First-principles data

We ran transition-state theory with Eckart tunneling on r²SCAN-D4//ωB97X-D3(BJ) on the gas-phase abstraction SiH(N(CH3)2)3 + O → SiH(N(CH2)(CH3))(N(CH3)2)2 + OH (remark: overstated, as the saddle lies below the reactants) and found that its log10(k∞/cm³ molecule⁻¹ s⁻¹) at 100 °C is -9.2, its log10(k∞/cm³ molecule⁻¹ s⁻¹) at 200 °C is -9.2, its log10(k∞/cm³ molecule⁻¹ s⁻¹) at 300 °C is -9.2 and its log10(k∞/cm³ molecule⁻¹ s⁻¹) at 400 °C is -9.2.